Calculated properties

DFT-PBEsol gives Nb₄Fe₄La₄Ca₆As₃PN₁₂S₂ in Amm2, No. 38 a density ρ of 5.54 g cm⁻³, an energy relative to competing phases of 45 meV/atom and a N(E_F) of 0.24 per eV per atom. DFT-HSE06 gives MnBa₂Si₂O₇I in P4bm, No. 100 a computed E_g^dir of 3.34 eV, a density ρ of 4.99 g cm⁻³ and an energy relative to competing phases of 59 meV/atom. DFT-r2SCAN gives BaGeO₂ in P1, No. 1 a formation energy from the elements of -2.30 eV atom⁻¹. DFT-r2SCAN predicts that CsCl-type ZnAu has a shear modulus G of 23 GPa and an elastic modulus (E) of 64 GPa. DFT-r2SCAN predicts that La2HfO4 in Pbam has a cell volume per atom of 15.0 Å³/atom. DFT-r2SCAN gives NiLi₂N in P3̄m1, No. 164 a site magnetic moment (max.) of 0.48 μ_B, a saturation magnetic polarisation J_s of 0.00 T, an absolute DOS spin polarization at E_F of 0.00 % and a ferromagnetic stabilization energy relative to the lowest competing magnetic order of -21 meV per magnetic atom. When CuO (C2/c) is measured, the density is 6.569 g/cm³ (298 K). r2SCAN+U predicts that CuO in Pbam, No. 55 has a density ρ of 6.37 g cm⁻³ and an energy relative to competing phases of 32 meV/atom. DFT-r2SCAN gives the (011̄2) surface plane of GaMgCl₃ in R3̄c, No. 167 a surface energy of 0.18 J m⁻². r2SCAN+rVV10 predicts that In3F5 in Pm has a net magnetic moment μ of 0.00 μB/atom. r2SCAN+DMFT at 600 K with a fixed double counting, paramagnetic gives Au₆Pd₂CoMg₉ in P3̄1m, No. 162 (double counting: fixed, bands: r2scan, kelvin: 600) an E_g (DMFT, paramagnetic) of 0.0 eV, a DMFT long-time local moment along one axis in the paramagnetic state, maximum over sites of 0.90 μ_B and a largest DMFT instantaneous on-site magnetic moment (z component) of 1.40 μ_B. DFT-r2SCAN predicts that Ba2Al2Se5 in Pbca has a density ρ of 4.27 g cm⁻³, an energy relative to competing phases of 48 meV/atom and a cohesive energy of the solid of 4.33 eV atom⁻¹. r2SCANh predicts that GaAlTe2 in I-42d has a cell volume per atom of 32.4 Å³/atom. r2SCAN+rVV10 gives WNi3P4 in P-6m2 a cell volume per atom of 12.9 Å³/atom. DFT-r2SCAN gives SrLaAl in P21/m a computed energy gap of 0.00 eV. r2SCAN+rVV10 gives ordered Hg₀.₄Zn₀.₆O in Pc, No. 7 a net magnetic moment μ of 0.00 μB/atom. r2SCAN+U gives Tc₃SnCu₃CaO₁₂ in R3̄, No. 148 a density ρ of 6.46 g cm⁻³ and an energy relative to competing phases of 20 meV/atom.